DFT results

HSE06@PBE gives Sn5Ge3O8 (P4mm) (+1.2% biaxial strain in the (001) plane) a calculated smallest valence-to-conduction band gap at the same k-point of 2.016 eV.
LDA gives GaAlSe2 (I4/mcm) (biaxial ε∥ = +1%, (001) plane) (remark: doubtful: the gap is so narrow that the bands may be crossed or inverted) a calculated smallest valence-to-conduction band gap at the same k-point of 0.210 eV.